{"compound": "SnGeO4", "space_group": "Cmmm", "system": "(010) surface, 6.6 Å film", "method": "DFT (PBEsol)", "ionization potential (IP) [eV]": 7.72}